Crystal  Symmetry  Method  Result
In₂Pt₄Pd₃  No. 12  r2SCAN meta-GGA  bulk modulus 197 GPa
K2PtO3  P63/mcm  r2SCAN meta-GGA  E above hull 0.0 meV/atom; cohesive energy of the solid 3.88 eV atom⁻¹; calculated density 6.03 g cm⁻³; energy of formation including the spin-orbit interaction -1.246 eV atom⁻¹